Computed values

## Al3 Fe1 Y1 Zr1 (space group R3m)
PET-OMat-S (machine-learned potential) results
bulk modulus: 97 GPa

## Ti3Zn2In (space group Cmmm)
HSE06 hybrid DFT results
density of states within about 0.2 eV of the Fermi level: 0.350 states/eV per atom
spin polarisation near the Fermi level: 14.74 %
largest spin moment on one atom: 1.109 μB

## Al1 Ti2 Zr3 (space group P4/mmm)
DFT (PBEsol) results
remark: without LO-TO splitting
highest zone-center phonon frequency: 282 cm-1

## W3Ni2 (space group C2/m)
DFT (PBEsol) results
formation energy: 0.02 eV/atom

## barium aluminum oxide (space group Ama2), +2% biaxial strain in the (001) plane
r2SCAN meta-GGA results
lowest optical phonon at the zone centre (negative if imaginary): 39.51 cm⁻¹
mean electronic relative permittivity: 2.859
long-wavelength refractive index (mean over directions): 1.691
expt.: unstrained BaAl2O4 (P63): refractive index 1.683 (at 589 nm)

## LaNi2P2 (space group I4/mmm), on the lattice of ZrNi2P2
WC results
density of states within about 0.2 eV of the Fermi level: 0.294 states/eV per atom

## Ge1 Mg1 O3 S1 Zn2 (space group Pmm2)
r2SCAN meta-GGA results
remark: doubtful
mean electron effective mass: 0.75 m_e

## La2 Zn1 (space group P4/mmm)
DFT (PBEsol) results
lowest optical phonon at the zone centre (negative if imaginary): 46.30 cm⁻¹

## Br2 Cl4 Pd1 Se2 (space group P$\bar{1}$), at 4 GPa
r²SCAN+D3(BJ) results
longest distance from Cl to its first shell of neighbours: 2.302 Å
change in volume: -17.45 %

## Ag2 Ga2 S3 Te1 (space group C2), +0.75% biaxial strain in the (010) plane
revPBE0 results
computed band gap: 2.60 eV

## Rh3 Ta1 Ti4 (space group P4/mmm)
r2SCAN meta-GGA results
volume: 15.4 Å³/atom

## As1 Ba1 Cd1 H1 (space group P4/nmm), on the lattice of BaMgAsH
r2SCAN meta-GGA results
lowest optical phonon at the zone centre (negative if imaginary): 61.13 cm⁻¹

## ZrPt6Si4 (space group P-6m2), on the lattice of ZrNi6Si4
HSE06 hybrid DFT results
computed band gap: 0.00 eV

## B3 C1 La2 (space group Imm2)
PET-OMAD-S (machine-learned potential) results
remark: without LO-TO splitting
highest zone-center phonon frequency: 750 cm-1

## ordered Hf$_{0.5}$Ti$_{0.5}$Nb$_{3}$ (space group Cmmm)
PBEsol+DMFT results
largest lasting moment of a d shell in the paramagnet: 0.267 μB
largest instantaneous moment of a d shell: 1.762 μB
mass enhancement of the quasiparticles: 1.134

## InAl3Se4 (space group P63mc)
DFT-LDA results
hole mass (harmonic mean over directions): 0.375 m_e